ωB97M-V//r2SCAN+rVV10 with a CCSD(T) cluster correction predicts that the reaction O-SiH2(NEt2)* → O-SiH2(NHEt)* + CH2=CH2 (alkene elimination; following O-H* + SiH2(NEt2)2 → O-SiH2(NEt2)* + HNEt2; the grafted Si is bonded to one O of the surface) on amorphous SiO2 with a surface OH concentration of 4.1 per nm² (1.45 nm² cell) (remark: not checked against measurements; one patch of a glass that a learned potential made) has an activation energy Ea of 2.29 eV and a reverse activation energy from the adsorbed products of 1.45 eV.
r2SCAN+rVV10 gives a C atom (bonded to 3 H and C) of intact adsorbed EtOH on amorphous InGaZnO4 with a surface OH density of 6.9 nm⁻² (coverage 0.86 per nm²) (remark: one small patch, and a learned potential made the glass; the surface is metastable, as it has a lower form) a bond length d(C-H) of 1.09 Å, a carbon–carbon bond length of 1.51 Å and a height above the topmost non-hydrogen atom of the adsorbate-free surface of 0.5 Å.
optB88-vdW//rev-vdW-DF2 predicts that the reaction tmeda* → CH3N(CH2)CH2CH2N(CH3)CH3* + H* on Si-terminated CoSi2(111) (tmeda: tetramethylethylenediamine) (remark: not checked against measurements) has a reaction energy with each species adsorbed separately of 0.38 eV.
ωB97M-V/SMD//B3LYP-D4 gives Si(NH2)3-NH2 (silicon nitride cluster model) + OH⁻ in water at the first intermediate of Si-N cleavage (3 further explicit waters, etchant at 1 mol/L, associative path; at this point: adduct) a Wiberg index of the scissile Si–N bond to the leaving group of 0.68, an IAO atomic charge at the Si centre of 1.70 e, an IAO atomic charge on the departing N atom of -1.00 e and a new-bond Si–O Wiberg index of 0.51.